Calculated properties

The (0001) surface of Ba3Mn2O8 (R-3m) was studied in r2SCAN, where its valence band maximum below the vacuum level equals 3.01 eV.
Within r2SCAN, the (110) orthorhombic zinc titanium nitride surface (Pna2$_1$, orthorhombic) is found to have a valence band maximum below the vacuum level of 4.89 eV.
Within r2SCAN+rVV10, the (11-20) surface of TlSbF6 (R-3) is found to have a valence band maximum below the vacuum level of 8.93 eV.
Within r2SCAN, the (10-10) surface of Li2Se2 (P63/mmc) is found to have a valence band maximum below the vacuum level of 4.37 eV.